At the r²SCAN+SOC level, the (1 1 0) surface plane of tetragonal NbPdTi2 [#123] (6.7 Å film) shows a mean density of states in a window of roughly ±0.2 eV centred on EF of 1.483 states/eV per atom.

According to r2SCAN, Zn substituting for Si in C40 CrSi2 [P6222] (1 in 18) has a substitutional energy of 0.9 eV.

According to MS0, the (0001) surface of TiZn3 [P63/mmc] (10.7 Å film) (remark: doubtful: it includes the strain energy of another functional's geometry) has a γ_surf of 1.6 J/m².

At the HSE06 level, the (11-20) surface of Ti2RhC [R-3m] (7.4 Å film) shows a computed energy band gap of 0.0 eV.

At the PBEsol level, the (11-20) surface plane of rhombohedral Al4Ge2RhY [#166] (10.2 Å film) (remark: doubtful) shows a mean density of states in a window of roughly ±0.2 eV centred on EF of 0.339 states/eV per atom.

According to HSE06, trigonal CoNi2Si4V2 [#156] has a mean density of states in a window of roughly ±0.4 eV centred on EF of 0.292 states/eV per atom, an electron spin polarization in an energy window around EF of -25.17 % and a max. atomic spin moment ms of 1.073 Bohr magnetons.

At the r²SCAN+rVV10 level, Co5Ni4 [I4/mmm] shows a M_tot per cell of 36.07 Bohr magnetons and a max. atomic spin moment ms of 1.970 Bohr magnetons.

At the HSE06 level, the (10-10) surface plane of hexagonal Al3Pd2Sc3Si [#189] (18.4 Å film) shows a mean density of states in a window of roughly ±0.2 eV centred on EF of 0.290 states/eV per atom.

According to LDA, Br at the S position in trigonal SSe7Sn3Ta [#156] (1 in 4) has a mean density of states in a window of roughly ±0.4 eV centred on EF of 0.276 states/eV per atom.

According to r2SCAN, the (1 1 0) surface plane of cubic GaRhRuZr [#216] (6.6 Å film) has an electron work function of 4.2 eV.

At the PBEsol+D3(BJ) level, the (0 1 0) surface plane of orthorhombic Cu2S2SeSi [#44] (22.0 Å film) shows an ionization energy of 4.6 eV.

At the PBEsol level, monoclinic Al2Ba6InSn3 [#8] shows a heat of formation of -0.4 eV/atom.

At the PBEsol+DMFT level, the (001) surface of Co4GaSe8 [F-43m] (5.0 Å film) shows a maximum long-time d-shell magnetic moment in the paramagnetic phase of 0.413 Bohr magnetons, a largest equal-time local magnetic moment of any d shell of 1.502 Bohr magnetons and a quasiparticle mass renormalization of 1.547.

At the HSEsol level, a neutral missing In atom in rhombohedral BiInNi2O6 [#146] (40-atom cell) shows a M_tot per cell of 7 Bohr magnetons and a max. atomic spin moment ms of 1.603 Bohr magnetons.

At the PBEsol level, vanadium at the Nb position in alpha-NbPd3 (1 in 9) shows an a-axis lattice constant of 3.873 Å, a c-axis length of 7.935 Å, a ⟨dNN⟩ (dopant site, 12-fold coordination) of 2.747 Å and a lattice volume change on a per-atom basis of -0.612 %.

At the r2SCAN level, the (010) surface of YIr2B2 [Fddd] (6.9 Å film) shows a mean density of states in a window of roughly ±0.2 eV centred on EF of 0.459 states/eV per atom.

At the vdW-DF level, Re at the Ni position in B2 nickel monoaluminide (1 in 16) (remark: doubtful: it includes the strain energy of another functional's geometry) shows a substitutional energy of 1.1 eV.

At the PBEsol level, In at the Ag position (next to 6 Ag, 2 Ba and 4 Zn) in monoclinic Ag7BaZn5 [#8] (1 in 14) shows a mean density of states in a window of roughly ±0.4 eV centred on EF of 0.357 states/eV per atom.

According to r2SCAN, the (1 0 0) surface plane of orthorhombic CuNiY [#51] (10.0 Å film) has a γ_surf of 1.5 J/m².

At the BLYP level, hexagonal CN2VW2 [#187] shows a mean density of states in a window of roughly ±0.4 eV centred on EF of 0.367 states/eV per atom.

According to HSE06, ScZrCoZn [F-43m] has a mean density of states in a window of roughly ±0.4 eV centred on EF of 0.440 states/eV per atom.

At the LDA level, a sheet of rhombohedral InSb2Se [#160] (3 layers) shows a mean density of states in a window of roughly ±0.2 eV centred on EF of 0.396 states/eV per atom.

At the EAM (force field) level, Al2Mo4W [R3m] shows a bulk modulus K of 182 GPa.

Experimentally, ZnSe (F-43m) has an ionisation energy of 6.76 eV. At the LDA level, the (0 1 0) surface plane of orthorhombic zinc selenide (ZnSe) [#59] (12.3 Å film) shows an ionization energy of 5.8 eV.